DFT results

* baddeleyite (zirconia), F-Nb pair (F(i)–Nb(Zr)), charge -2, spin 1, about C1 symmetry, nucleus: Nb with 7 O at 2.07 to 2.35 Å, part of the defect and with the most spin: DD-PBE0 on HSE06 geometries (remark: transition-metal guests' couplings missed their lab check; the orbital term is left out, and may be large) axial ⁹³Nb hyperfine coupling b (A∥ = a + 2b) 18.3 MHz
* OH-covered β-Ga2O3(010) (terminal hydroxyl density 5.8 nm⁻², bridging hydroxyl density 5.8 nm⁻²), Ti atom (in C6H18N3Ti; bonded to 3 N, and to 3 O of the surface) of the adsorbed product of the step O-H* + Ti(NMe2)4 → O-Ti(NMe2)3* + HNMe2, surface concentration Γ = 0.73 nm⁻²: PBEsol ΔSCF on r2SCAN+rVV10 geometries (remark: not checked against measurements; the product may have lower forms; less sure for a transition metal in a compound) core-level Ti 2p3/2 binding-energy shift (relative to Ti bonded to 4 N in gaseous Ti(NMe2)4) 0.95 eV
* sapphire (alumina), Pt dopant on an Al site (PtAl), charge -1, spin 1, about C3 symmetry, nucleus: O with 3 Al at 1.81 to 1.95 Å and 1 Pt at 2.22 Å, 2.22 Å from the atom with the most spin, mean of 3 alike: HSE06 isotropic ¹⁷O hyperfine coupling a -39.8 MHz, axial ¹⁷O hyperfine coupling b (A∥ = a + 2b) -9.26 MHz, quadrupole coupling eQVzz/h of ¹⁷O 2.21 MHz, field-gradient asymmetry η 0.62, net spin on the atom (in its Voronoi cell) 0.104 electrons, net s spin on the atom (in its PAW sphere) 0.009 electrons
* AlCl2I* on Al-terminated Ni2Al3(10-11): RPBE//rev-vdW-DF2 (remark: the same calculation in rev-vdW-DF2 missed its lab check) adsorption energy (negative if bound) -1.89 eV, formation energy (against Al(s), HCl(g), HI(g) and H2(g)) -4.70 eV
* polar Pca2₁ Hf0.5Zr0.5O2 with cation-site La and anion-site H fractions of 3.12% and 1.56% respectively, σ = 0, Zr16Hf15LaO63H SQS (one configuration), homogeneous P reversal through P4_2/nmc: LDA (remark: not checked against measurements) switching barrier 57.0 meV per formula unit, energy of the reversed state relative to the start, with the dopants left in place 13.9 meV per formula unit, spontaneous polarization (half the charge switched along c) 53.7 μC/cm²
* Ga at the coincidence interface of Mo(001) with TiN(001), substituting for Mo 3.1 Å from the interface plane, one solute atom per 0.79 nm², matched at 8:9 surface cells, rotated by 45°, TiN strained by -0.7% and -0.7%: r2SCAN (remark: not checked against measurements; an idealized interface, with no sites tried inside the TiN) segregation energy from a substitutional site in bulk Mo (negative if bound) -0.17 eV
* C* on Al-terminated D023-ZrAl3(110), surface cell area 1.47 nm²: optB88-vdW//rev-vdW-DF2 (remark: not checked against measurements; lies above a mixture of thinner and denser layers in rev-vdW-DF2) mean formation energy per adsorbate (2.0 per nm², against CH4(g) and H2(g)) 1.94 eV
* α-cristobalite SiO2(101) with a single-silanol density of 4.9 nm⁻², band of the Hf-O stretch of OH bonded to Hf (mixed with the motion of the slab's own bonds; the highest in wavenumber of 3 such; one mode per cell) at the reacting site before the step Hf-O-H* + TiCl4 → Hf-O-TiCl3* + HCl (earlier: HfCl4 binds at O-H and loses Cl as HCl, then H2O replaces the grafted group's Cl with OH, releasing HCl (three times)), cell area 1.6 nm²: PBEsol (remark: not checked against measurements; less sure, as it couples to atoms that were held; rough, from few k-points) infrared intensity (per cell, summed over both in-plane directions) 120 km/mol
* CH3I* scission to CH3* + I* on Si-terminated ZrSi2 (021) (axis convention c < a < b): r2SCAN+rVV10//rev-vdW-DF2 (remark: not checked against measurements) reaction energy (each species adsorbed separately) -2.45 eV
* tetragonal perovskite lead titanate, C dopant on an O site (CO), Wyckoff position 2c, coordinated by 2 Ti at an average distance of 1.97 Å: DD-RSH-CAM (remark: an unsure finite-size correction) transition level above valence band (+6/+4) 1.62 eV, transition level below conduction band (+6/+4) 2.24 eV
* Al2O3 on (0001) GaN, interstitial H (charge +1; 5.3 Å into the amorphous Al2O3 from the interface at the N face (000-1) of GaN; nearest its centre are H at 0.0 Å, O at 1.0 Å and O at 1.7 Å) in a stack: PBEsol on HSE06 geometries (remark: atoms' shifts narrowly missed their lab check; one small model of the interface; the glass has partly ordered; includes a wider rearrangement of the stack) initial-state O 1s binding-energy shift caused by the defect (one atom 1.0 Å from the defect's centre) 1.73 eV, initial-state O 1s binding-energy shift caused by the defect (one atom 1.7 Å from the defect's centre) 0.72 eV, initial-state Al 2p binding-energy shift caused by the defect (one atom 2.3 Å from the defect's centre, the lower in value of 2 sorts there) 0.11 eV, initial-state Al 2p binding-energy shift caused by the defect (one atom 2.3 Å from the defect's centre, the higher in value of 2 sorts there) 0.39 eV, initial-state O 1s binding-energy shift caused by the defect (one atom 2.4 Å from the defect's centre) 0.51 eV, initial-state Al 2p binding-energy shift caused by the defect (one atom 2.4 Å from the defect's centre) 0.68 eV
* H2O2* → 2 OH* on CH2CHCH2-precovered Rh(111) (3.0 CH2CHCH2/nm²), surface cell area 1.01 nm²: RPBE//rev-vdW-DF2 (remark: not checked against measurements) reaction energy (each species adsorbed separately) -2.18 eV